Relaxed structures from a DFT study of the aqueous cleavage of the Ge-O bond of Ge(GeH3)3-OH (a cluster model of germanium) by OH⁻; 3 further explicit waters

They can include metastable forms and fragments. Learned potentials proposed many of the starting structures.

The reactants' complex (4 Ge, 17 H and 5 O atoms, charge -1, singlet), relaxed in B3LYP-D4 in a continuum of water:
26
pbc="F F F"
Ge -1.122 -2.26 0.264
Ge 0.491 -0.59 -0.528
Ge 0.122 -0.173 -2.916
Ge 2.774 -1.398 -0.151
O 0.25 0.933 0.378
O -3.254 1.402 1.517
O -1.704 2.319 -0.636
O -0.859 0.538 2.698
O 2.469 2.195 0.943
H -2.577 -1.779 0.061
H -0.94 -2.551 1.773
H -0.962 -3.6 -0.491
H 1.117 0.874 -3.467
H 0.292 -1.464 -3.749
H -1.306 0.366 -3.176
H 2.952 -2.845 -0.665
H 3.117 -1.391 1.357
H 3.824 -0.518 -0.868
H -2.822 1.752 0.705
H -2.492 1.047 2.029
H -1.912 1.899 -1.484
H -0.917 1.784 -0.271
H -0.832 -0.418 2.857
H -0.392 0.665 1.801
H 1.618 1.692 0.719
H 3.064 1.52 1.301

The products' complex (4 Ge, 17 H and 5 O atoms, charge -1, singlet), relaxed in B3LYP-D4 in a continuum of water:
26
pbc="F F F"
Ge -2.007 -1.633 1.384
Ge -0.049 -0.926 0.089
Ge 0.502 -2.613 -1.603
Ge 1.861 -0.608 1.595
O 0.565 3.559 1.329
O -0.417 0.623 -0.726
O 1.665 2.179 -0.856
O -1.109 0.364 -3.232
O -1.82 2.164 0.833
H -1.746 -2.96 2.133
H -2.391 -0.569 2.44
H -3.239 -1.843 0.474
H -0.741 -3.045 -2.414
H 1.1 -3.884 -0.957
H 1.542 -2.064 -2.608
H 2.218 -1.917 2.337
H 1.564 0.469 2.663
H 3.122 -0.154 0.82
H 1.062 3.134 0.593
H -0.317 3.126 1.269
H 0.872 1.539 -0.83
H 2.429 1.635 -0.611
H -0.836 0.451 -2.259
H -0.404 -0.161 -3.637
H -2.123 1.596 1.558
H -1.303 1.538 0.217

An intermediate (4 Ge, 17 H and 5 O atoms, charge -1, singlet), relaxed in B3LYP-D4 in a continuum of water:
26
pbc="F F F"
Ge -2.043 -0.505 -0.464
Ge 0.36 -0.099 -0.407
Ge 1.952 -1.932 -0.643
Ge 1.189 2.133 0.132
O 0.248 -0.545 1.711
O 0.316 0.299 -2.408
O -1.263 2.419 -2.735
O -0.23 -3.113 2.169
O -1.42 1.222 2.782
H -2.523 -0.883 -1.883
H -2.82 0.763 -0.038
H -2.462 -1.639 0.497
H 1.228 -3.3 -0.663
H 2.768 -1.827 -1.954
H 2.953 -1.967 0.536
H 2.188 2.628 -0.942
H 1.902 2.193 1.503
H 0.028 3.156 0.169
H 1.114 -0.363 2.105
H 1.208 0.525 -2.714
H -1.199 2.892 -1.892
H -0.653 1.63 -2.621
H 0.009 -3.563 1.346
H -0.047 -2.141 1.983
H -0.79 0.552 2.376
H -2.012 1.464 2.055
